polar orthorhombic (Pca21) Hf0.5Zr0.5O2 with La on 12.5% of the cation sites and Mo on 6.25% of the cation sites, relaxed lattice parameters and positions (zero stress), one Hf13Zr13La4Mo2O64 SQS, no configurational averaging / r²SCAN (remark: not checked against measurements) / computed energy band gap (counting any defect levels) 2.24 eV
polar orthorhombic Hf0.5Zr0.5O2 (space group 29) with cation-site Ba at 3.12% and compensating O vacancies on 1.56% of the O sublattice, biaxially strained (-2%) (001) film, single Zr16Hf15BaO63 SQS, coherent polarization reversal, O-crossing path through Pbcm (cation planes traversed) / HSE06 on r²SCAN+rVV10 geometries / computed energy band gap (at the transition state) 5.19 eV
wurtzite AlN alloyed with Ga and La at 16.7% and 16.7% of the cation sites, respectively, zero stress, single Al32Ga8La8N48 SQS, lowest-energy unconstrained switching path found, 48 f.u. reversed / HSE06 on r²SCAN+rVV10 geometries / computed energy band gap (at the transition state) 3.12 eV
HfO2:Sc (6.25 cat%) in the monoclinic P21/c phase with compensating V_O on 1.56% of sites, +2% biaxial strain relative to the polar phase's (111) plane, lowest-energy orientation for this phase, one Hf30Sc2O63 SQS cell / HSE06 on r²SCAN+rVV10 geometries (remark: not checked against measurements) / computed energy band gap (counting any defect levels) 5.25 eV